formula  symmetry  case  theory  remark  result
C13H10CdFNO5  P-1  (-111) surface, ending in O (out of C2O2) over CHO (out of C2H5O2F), CH4OF (out of C2H5O2F), C2O (out of C2O2) and 2 C, from the bulk band edges  r²SCAN+rVV10  -  ionization energy 7.17 eV
scheelite LaNbO₄  -  H interstitial (Hᵢ)  r²SCAN with HSE06 band edges  further charges may be stable  charge-state transition level (+1/-1) referenced to the VBM 3.95 eV; charge-state transition level (+1/-1) under the CBM 1.82 eV
ScAl₃N₄ (010) surface  Cm  terminated by ScAl₃N₄ over ScAl₃N₄, from the bulk band edges  r²SCAN  -  E_vac − E_CBM 1.05 eV
La₅O₂NS₄  C2/m  -  r²SCAN  -  E_f -2.81 eV atom⁻¹
PrNi₅ (10-11) surface  P6/mmm  terminated by Ni over Ni and Ni  r²SCAN  -  E_vac − EF 4.27 eV
LiAu₂Br₅  P1  -  r²SCAN+rVV10  -  cell volume per atom 29.6 Å³ per atom
PbTiO3  C2/c  F on O's site, site 8f at 0.14 0.22 0.85  r²SCAN with HSE06 band edges  further charges may be stable  N_unpaired (q = +1) 0.00; N_unpaired (q = 0) 1
Be₂SnGeAs₄  I-4  O-on-As substitution (O_As)  r²SCAN with HSE06 band edges  -  zero-phonon energy for electron capture at a centre of charge 0 0.98 eV; relaxation energy for electron capture in charge state 0 0.56 eV; mean phonon energy ħω for electron capture at q = 0 23 meV; lower-bound estimate of the Huang–Rhys parameter S for electron trapping in charge state 0 23.8; classical barrier for electron capture by multiphonon emission at a center of charge 0 0.08 eV; emission maximum assuming radiative electron capture by a center of charge 0 0.42 eV